monoclinic Fe$_2$Pt$_2$PdNi$_2$ (space group C2/m) was studied in DFT (r2SCAN), where its net magnetization equals 1.24 Bohr magnetons per atom.

tetragonal EuCo$_4$P$_3$ (space group P4/mmm) (keeping the EuCu$_4$P$_3$ lattice) was studied in PBEsol+SOC, where its net magnetization equals 0.97 Bohr magnetons per atom.

Within HSE06+D3(BJ), eriochalcite (H$_4$CuO$_2$Cl$_2$) (at a pressure of 5 GPa) is found to have a net magnetization of 0.11 Bohr magnetons per atom.

Within DFT (PBEsol), Fe3InSn2 (space group P6/mmm) (at 8 GPa) is found to have a net magnetization of 0.00 Bohr magnetons per atom.